Computed values

InGaZnO4 in the amorphous state, Ga atom (bonded to 5 O; 3.88 Å from the defect) at an O vacancy (charge 0; the missing O was bonded to 3 In and 1 Zn; nearest metals In at 1.3 Å, In at 2.1 Å, Zn at 2.2 Å, In at 2.9 Å and Ga at 3.0 Å) by r2SCAN (remark: such values missed their lab check; a learned potential made the glass) => ⁷¹Ga quadrupole coupling constant (C_Q) -22.8 MHz, EFG tensor asymmetry 0.55